Calculated properties

pristine ruthenium (0001) substrate, surface Ru atom (bonded to 9 Ru, and to C of the adsorbate; 0.2 Å above the adsorbate-free surface's top heavy atom; one of 2 alike) beside the adsorbed product of the step W(CO)6 → W(CO)5* + CO*, coverage 0.99 per nm² by r2SCAN ΔSCF on r2SCAN+rVV10 geometries (remark: its lab check passed, but had no case like this; the product may have lower forms) → Ru 3d5/2 binding energy (referenced to the Fermi level, calibrated to one measured line) 279.66 eV, ΔBE(Ru 3d5/2) vs. the substrate peak -0.33 eV, Ru 3d5/2 XPS shift due to initial-state effects, measured from the substrate's own peak -0.31 eV, final-state relaxation term in BE(Ru 3d5/2) − BE(substrate Ru 3d5/2) -0.02 eV